[TASK on r²SCAN+rVV10 geometries] short-circuited NbN(111)/Pca2_1-HfO2(001)/NbN(111) heterostructure with each electrode terminated by its N plane, 8-cation-layer film, NaCl-type NbN coherently strained to it, single domain, atomically abrupt interfaces, cubic fluorite as the polarization reference (remark: the same calculation in r2SCAN+rVV10 missed its lab check; an electrode reconstructed; includes any change in the interface's bonding): ferroelectric modulation of the electron barrier height (polarisation away from minus towards the electrode) = -1.59 eV